Calculated properties

Compound & Symmetry & Theory & Misfit strain for the best symmetry-preserving match to InP(001) [%] & Minimal coincident interface area (MCIA) with InP(001) at 2% tolerance [Å²] & ε_misfit for the best simple lattice match to InP(001) without symmetry breaking [%] & Lattice mismatch strain with the InP(001) substrate at the best simple match [%] \\
\hline
Co1 Fe4 Mn1 Rh2 & #99 & r2SCAN & 0.7 & 17 & 0.7 & 0.7 \\
Fe5 Mn1 Pt1 Rh1 & #99 & r2SCAN & 0.4 & 17 & 0.4 & 0.4 \\
Al5 Mg6 Na5 S20 Zn4 & #82 & r2SCAN & 0.5 & 35 & 0.5 & 0.5 \\